DFT results

Sr3Ag4Ga4 (Immm) | r2SCAN | formation enthalpy: -0.37 eV atom⁻¹
C20H14N2O (P-1) | r2SCAN+rVV10 | formation enthalpy: 0.01 eV atom⁻¹